{"formula": "unsupported (010) nanosheet comprising 6 cationic layers of orthorhombic Pca21-Hf0.5Zr0.5O2", "case": "polar axis c, Hf and Zr in alternate planes, 2×1 cell, bare, doped with 1 La for Hf and 1 interstitial H per 53 Å² cell, dopants in the second cation layer", "xc": "one-shot HSE06 on r²SCAN+rVV10 orbitals and geometries", "remark": "not checked against measurements; the k-mesh can miss a band edge", "IE (dopant-side face) [eV]": 8.81, "IP (far surface) [eV]": 8.84, "depth of the conduction band minimum below the vacuum level of the face near the dopants [eV]": 3.40, "χ (surface far from the dopants) [eV]": 3.43, "calculated energy gap (counting any surface states) [eV]": 5.41}
{"formula": "a vacancy of Mo beside O on Te's site in free-standing monolayer 2H-MoTe2", "xc": "rev-vdW-DF2", "ground-state charge for electron chemical potential at midgap [e]": 0.00}
{"formula": "interstitial H in amorphous Ga2O3", "case": "180-atom sample no. 3, Fermi level at the conduction band minimum, against ½H2", "xc": "hybrid DFT (HSE06)", "remark": "a learned potential made the glass; the activation energy is too high, to judge by measurements", "E_f + E_m (lowest formation energy, long-range migration barrier), q = +1 [eV]": 0.85}
{"formula": "CH3 adsorbed on Mo(110) precovered with 1.7 C6H6 per nm²", "case": "1.75 nm² cell", "xc": "r²SCAN+rVV10//rev-vdW-DF2", "remark": "the same calculation in rev-vdW-DF2 missed its lab check on clean surfaces", "ΔE_ads (negative for stable adsorption) [eV]": -2.57}
{"formula": "bixbyite In2O3", "case": "Re at the In position (Re(In)), 6-coordinate In site, mean In–O bond length 2.18 Å, spin-only moments 2 μB (charge +2) and 3 μB (charge +1), charge +2 in a higher-lying local minimum", "xc": "HISS", "remark": "the host also self-traps holes; from an extrapolated curve; such barriers missed their lab check, and real ones can be far lower", "hole capture barrier E_b (classical, CCD, initial charge state q = +1) [eV]": 0.32}
{"formula": "HfZrO4", "sg": "Pc", "case": "La on Hf's site next to N on O's site, polar orthorhombic phase, Hf and Zr in alternate (001) planes, charge +1, spin 1/2, on the O site with 2 Hf and 2 Zr at a mean 2.19 Å, about C1 symmetry, nucleus: O with 1 N at 1.36 Å, 1 Hf at 2.27 Å and 2 Zr at 2.35 to 2.38 Å, 1.36 Å from the atom with the most spin", "xc": "hybrid DFT (HSE06)", "remark": "this charge is never the stable one", "¹⁷O principal hyperfine coupling constant (smallest in magnitude) [MHz]": 13.1, "¹⁷O principal hyperfine coupling constant (middle by magnitude) [MHz]": 16.6, "principal component of A(¹⁷O) with the largest absolute value [MHz]": -104, "core correction A_1c to the ¹⁷O Fermi-contact hyperfine coupling [MHz]": 32.2}
{"formula": "amorphous GaZnO_x (Ga/Zn = 1/2)", "case": "O atom (neighbours Zn at 1.88 Å (which has 4 O), Zn at 1.89 Å (3 O), Zn at 1.91 Å (4 O); 3.21 Å from the defect) at an O vacancy (charge 0; the missing O was bonded to 1 Ga and 3 Zn; nearest metals Zn at 1.6 Å, Zn at 1.7 Å, Ga at 1.8 Å, Zn at 2.3 Å and Zn at 3.5 Å)", "xc": "r²SCAN ΔSCF", "remark": "not checked against measurements; a learned potential made the glass", "ΔBE(O 1s) relative to the O mean in the defect-free film [eV]": -0.73}
{"formula": "missing O atom near the interface of amorphous Y2O3 with amorphous SiO2", "case": "layer: amorphous SiO2, distance from interface 1: 5.6 Å, bonded atoms: 2 Si", "xc": "HISS", "remark": "one site in one model; includes a wider rearrangement of the stack; an unsure charge correction; the same calculation in HSE06 missed its lab check", "ε(+2/0) − E_VBM, a-Y2O3 [eV]": 2.10}
{"formula": "an uncharged 180° domain wall in an SnS-type monolayer of SiSe", "case": "started between two rows, two walls per 10 cells", "xc": "DFT (PBEsol)", "remark": "not checked against measurements; the wall may be at a saddle, and functionals differ widely", "width of the domain wall from the steepest gradient between rows [Å]": 8.7, "peak polar displacement between the walls normalised to that of the uniformly polarised layer": 0.90}
{"formula": "BSG (Si30B8O72, B:Si = 4:15)", "case": "one H2O molecule", "xc": "transition-state theory on rev-vdW-DF2 on r²SCAN+rVV10 geometries", "remark": "not checked against measurements; the glass is a bond-switching model; uncertain by an order of magnitude or more; a real film may be far more permeable; in some cells what the saddle joins is unconfirmed, or the barrier is only a lower bound for its path, or a lower path may be missing", "median log10 gas permeability over 5 cells (mol·m⁻¹·s⁻¹·Pa⁻¹, dilute limit, 200 °C)": -19.6, "median log10 gas permeability over 5 cells (mol·m⁻¹·s⁻¹·Pa⁻¹, dilute limit, 400 °C)": -18.5, "median log10 gas permeability over 5 cells (mol·m⁻¹·s⁻¹·Pa⁻¹, dilute limit, 900 °C)": -17.3}
{"formula": "the reaction Ru(C6H6)(chd)* → Ru(C6H6)* + chd* on Ru(10-15) precovered with 5.9 NH per nm²", "case": "1.69 nm² cell, chd: 1,3-cyclohexadiene", "xc": "optB88-vdW//rev-vdW-DF2", "remark": "the same calculation in rev-vdW-DF2 missed its lab check on clean surfaces' barriers; the barrier may be far too high, as the path may not begin at the reactant's lowest pose; the layer rearranges into a higher form than its reference, and a lower one may exist; the search may have missed a lower arrangement of the layer; DFT didn't follow the whole path; it binds differently on the clean surface", "E_TS(covered) − E_TS(clean), both relative to the gas phase [eV]": 2.56}
{"formula": "amorphous InGaO_x (In/Ga = 2/1)", "case": "O atom (bonded to 4 In; to 4 In and 1 Ga without the defect; 2.66 Å from the defect) at an O vacancy (charge +2; the missing O was bonded to 4 In; nearest metals In at 1.8 Å, In at 2.3 Å, In at 2.5 Å, In at 2.8 Å and Ga at 3.5 Å)", "xc": "HSE06 on r²SCAN geometries", "remark": "such values missed their lab check; a learned potential made the glass; includes a lasting rearrangement of the glass; the sign means little, as η is near 1", "NQCC C_Q for ¹⁷O [MHz]": 3.11}
{"formula": "heavily doped AlSb (F-43m) with 1.56% substitution of Al by Si ([Si] = 2.7×10²⁰ cm⁻³)", "case": "ordered doping with neutral centers, lattice parameters constrained to undoped r2SCAN+rVV10 values, excluding spin-orbit coupling", "xc": "LAK on r²SCAN geometries", "remark": "not checked against measurements", "L-valley energy relative to the conduction band minimum in the undoped host [eV]": 0.216, "E_c(Γ) − E_CBM in the undoped host [eV]": 0.706}
{"formula": "Si(CH3)2(NH2)-NHSiH3 + OH⁻ + N(CH3)4⁺ reaction (aqueous, Si-N cleavage, SiCN cluster model)", "case": "microsolvated by 3 additional H2O, c(preassociated etchant) = 1 mol/L, associative path", "xc": "PBE0-D3(BJ)/SMD//B3LYP-D4", "remark": "this method missed its lab check; the change with temperature is unreliable; ωB97M-V's Si-N barriers are far below those from measured etch rates", "log10 k (Eyring, per bond, k in s⁻¹, 80 °C, 1 M preassociated etchant)": -0.5}
{"formula": "pristine Ir(111)", "case": "ordered monolayer of the thiol C11H25NS (R-SH → RS* + ½ H2, R = 11-aminoundecyl), areal density 4.49 nm⁻², 2-molecule supercell", "xc": "rev-vdW-DF2", "remark": "this kind of calculation missed its lab check; such changes were mostly too negative", "work function shift relative to the uncoated surface [eV]": -2.36}
{"formula": "hydroxylated α-Al2O3(0001) slab carrying 15.3 bridging OH groups per square nanometre", "case": "reaction O-AlMeCl* + H2O2 → O-AlCl(OMe)* + H2O (oxidant's insertion; following O-H* + AlMe2Cl → O-AlMeCl* + CH4; the grafted Al is bonded to one O and two OH of the surface), calculated in a cell of 1.37 square nanometers", "xc": "rev-vdW-DF2//r²SCAN+rVV10", "remark": "not checked against measurements; a structure isn't fully relaxed", "barrier height ΔE‡ referenced to the adsorbed reactant state [eV]": 0.41, "ΔE‡ relative to separated reactants [eV]": -0.37, "back-reaction barrier from the surface-bound products [eV]": 4.26}
{"formula": "4H-SiC", "sg": "P63mc, no. 186", "case": "complex of interstitial F and vanadium at the Si position, 4H polytype, charge -1, spin 1/2, on the hexagonal site of Si, about Cs symmetry, nucleus: Si with 1 F at 1.88 Å and 4 C at 1.91 to 1.94 Å, 3.08 Å from the atom with the most spin, mean of 2 alike", "xc": "PBEsol on HSE06 geometries", "remark": "a mean over unlike nuclei or directions", "atomic spin population (Voronoi partitioning) [electrons]": 0.011}
{"formula": "silicon–carbon bond rupture by HF together with a second HF in water for the Si(OH)2F–CH3 cluster representing a low-k organosilicate", "case": "microsolvated by 3 additional H2O, c(preassociated etchant) = 1 mol/L, associative path", "xc": "ωB97M-V/SMD//B3LYP-D4", "remark": "this method missed its lab check", "electronic energy ΔE of the product complex referenced to the free reactants [kJ/mol]": -140.2}
{"formula": "a-InGaZnO (In:Ga:Zn = 3:1:1) with one O atom replaced by F", "case": "avg. over sites", "xc": "DD-PBE0", "remark": "a learned potential made the glass; not checked against measurements; the sites that gave a value needn't be typical; some of the neutral vacancies are shallow in r2SCAN, and may ionise in a larger cell", "Fermi level, counted upwards from the conduction band minimum, at which the ion takes two electrons and parts into a neutral O vacancy and a distant ion (charge +1) [eV]": 0.50}
{"formula": "NH3-covered Al/Cu-terminated θ-CuAl2(101) surface", "case": "1.41 nm² of surface per periodic cell", "xc": "RPBE//rev-vdW-DF2", "remark": "not checked against measurements", "average chemisorption or physisorption energy per adsorbate at 0.7 per nm², negative if bound [eV]": -0.50, "average chemisorption or physisorption energy per adsorbate at 2.8 per nm², negative if bound [eV]": -0.33, "average chemisorption or physisorption energy per adsorbate at 4.3 per nm², negative if bound [eV]": -0.27, "average chemisorption or physisorption energy per adsorbate at 5.7 per nm², negative if bound [eV]": -0.11, "average chemisorption or physisorption energy per adsorbate at 6.4 per nm², negative if bound [eV]": -0.02}
{"formula": "diamond cubic Si", "sg": "Fd-3m", "case": "Au on Si's site next to Te on Si's site, charge -1, atom: Te with 3 Si at 2.57 Å and 1 Au at 2.71 Å, part of the defect", "xc": "HSE06 ΔSCF on r²SCAN geometries", "remark": "such values missed their lab check, which had only other elements; one k-point can split like atoms by about 0.3 eV", "Te 3d core-level shift with respect to Te_Si in the +2 charge state [eV]": -1.41}
{"formula": "aqueous conversion of [Ba(C2O4)(H2O)8] (tricapped trigonal prismatic, singlet, ligand bound by 1 carboxyl O) to [Ba(C2O4)(H2O)7] (dodecahedral, singlet, ligand bound by 1 carboxyl O)", "case": "balanced by liquid water; ligand, in any protonation state: oxalate", "xc": "ωB97M-V/SMD//B3LYP-D4 with no outer waters", "remark": "not checked against measurements", "standard-state Gibbs free energy change (25 °C) [kJ/mol]": -10.0}
{"formula": "parallel bilayer of GaS with its upper layer shifted 1/6 of the cell's long diagonal from AbbA AbbA stacking", "case": "at +2% biaxial strain, sites lettered from the bottom, anions in capitals, AbbA BccB is at 1/3", "xc": "r²SCAN+rVV10", "remark": "not checked against measurements", "total energy relative to the AbbA BccB-stacked bilayer [meV per unit cell]": 43.83, "vertical separation between the closest atomic planes of neighboring layers [Å]": 3.545, "potential step (top vacuum minus bottom vacuum) [mV]": -0.4}
{"formula": "monoclinic ZrO2", "sg": "P21/c", "case": "Ti on Zr's site next to Y on Zr's site, charge 0, spin 1/2, about C1 symmetry, nucleus: Ti with 6 O at 1.85 to 2.14 Å, part of the defect, 2.85 Å from the atom with the most spin", "xc": "hybrid DFT (HSE06)", "remark": "a lower, rearranged state exists", "atomic spin population (Voronoi partitioning) [electrons]": -0.019, "s contribution to the site's PAW-sphere spin magnetisation [electrons]": -0.001, "PAW-sphere p spin population of the atom [electrons]": -0.001, "atomic d spin population ρ_d (PAW sphere) [electrons]": -0.018}
{"formula": "GaN", "case": "vacancy-Mg pair (Va(N)–Mg(Ga)), total magnetization (μB): 0 for q = +2, 1 for q = +1", "xc": "DFT (r2SCAN)", "remark": "one charge is never the lowest (negative U); such barriers missed their lab check, and real ones can be far lower", "Marcus barrier for electron capture in charge state +2 [eV]": 0.52, "hole capture barrier E_b (classical, CCD, initial charge state q = +1) [eV]": 0.11, "hole capture barrier from Marcus theory (initial charge state +1) [eV]": 0.11}
{"formula": "zincblende ZnS", "case": "Si at the Zn position (Si(Zn))", "xc": "DD-RSH-CAM", "remark": "a charge may not be stable", "acceptor ionization energy (0/1-) [eV]": 4.06, "E_CBM - E(0/1-) [eV]": 0.04}
{"formula": "a Si dangling bond (backed by three O) near the interface of SiO2 on Si0.75Ge0.25(001) strained to Si", "case": "3.6 Å into the amorphous SiO2 from interface 2, total charge 0, reaction: Si• + NH3 → Si-NH2 + H", "xc": "HISS", "remark": "one path at one site in one model; the bonds that change differ from those named; more than one step, with one saddle converged; not checked against measurements", "apparent activation energy relative to the separated neutral dangling bond and gas-phase NH3 [eV]": 0.18}
{"formula": "conversion of gaseous Pt(CH3)2(CO)2 + HCHO into solid Pt and gaseous 3 CO + 2 CH4", "xc": "ωB97M-V with measured sublimation enthalpies", "remark": "this method missed its lab check", "reaction enthalpy at 298 K [eV]": -1.80}
{"formula": "the gas-phase ligand exchange WH(O)2Cl + SiH4 → WH2(O)2 + SiH3Cl", "xc": "transition-state theory with Eckart tunneling on CCSD(T)//ωB97X-D3(BJ)", "remark": "not checked against measurements; its basis overbinds saddles with such heavy atoms, so the barrier is probably too low", "log10 rate constant (cm3 molecule-1 s-1, 100 °C, high-P limit)": -27.7, "log10 rate constant (cm3 molecule-1 s-1, 200 °C, high-P limit)": -24.7, "log10 rate constant (cm3 molecule-1 s-1, 300 °C, high-P limit)": -22.7, "log10 rate constant (cm3 molecule-1 s-1, 400 °C, high-P limit)": -21.3}
{"formula": "an O vacancy with added N near the interface of amorphous Al2O3 on β-Ga2O3(-201)", "case": "1.1 Å into the β-Ga2O3 from interface 1", "xc": "DFT (r2SCAN)", "remark": "one site in one model; shallow levels aren't counted", "stable charge with the Fermi level at the VBM of β-Ga2O3 [e]": 1, "stable defect charge with Fermi energy at the conduction band bottom of β-Ga2O3 [e]": -1}
{"formula": "InGaZnO4 (R3m) doped with tantalum to 7.7×10²⁰ atoms/cm³ (6.25% of the zinc sites)", "case": "layered Ga/Zn ordering, periodically repeated neutral impurities of C_s symmetry, r2SCAN lattice of the pure host crystal, spin-orbit coupling not included", "xc": "LAK on r²SCAN geometries", "remark": "the same calculation in HSE06 missed its lab check", "rigid-band blue shift of the absorption edge of the undoped host at the same electron density [eV]": 1.711, "m*_opt (undoped host, rigid bands, same electron concentration) [mₑ]": 0.598, "rigid-band unscreened plasma energy of the pristine host at equal electron density [eV]": 2.30}
{"formula": "hydroxylated monoclinic HfO2(001), with 7.6 bridging OH per nm²", "case": "reaction O-H* + (O)2Zr(NMe2)2* → (O)3Zr(NMe2)* + HNMe2 (later ligand exchange; following O-H* + Zr(NMe2)4 → O-Zr(NMe2)3* + HNMe2 and then O-H* + O-Zr(NMe2)3* → (O)2Zr(NMe2)2* + HNMe2; the grafted Zr is bonded to three O of the surface), calculated in a cell of 1.06 square nanometers", "xc": "r²SCAN+rVV10", "remark": "may be largely strain", "ΔZPE of the reaction to the separated products [eV]": -0.03}